[r2SCAN meta-GGA] baddeleyite (zirconium dioxide), As substituting for O (AsO), 4e site, 3 Zr + 1 O neighbors, mean distance 2.21 Å: nearest-neighbor As-Zr distance (charge state -1) = 2.46 angstrom, off-centre displacement of the As atom at charge -1 = 0.99 angstrom